At the r²SCAN+rVV10 level, a surface Hf atom (bonded to 6 O, and to N of the adsorbate; 1.5 Å below the adsorbate-free surface's top heavy atom) beside intact adsorbed NEt3 on hydroxylated monoclinic HfO2(-111) surface (2.3 terminal OH/nm², 2.3 bridging OH/nm²) (areal coverage of 0.76 per square nanometer) shows a minimum bond distance r_min(Hf–O) of 2.06 angstrom, a Hf-O bond length (max) of 2.20 angstrom and a r(Hf_surf–N_ads) of 2.62 angstrom.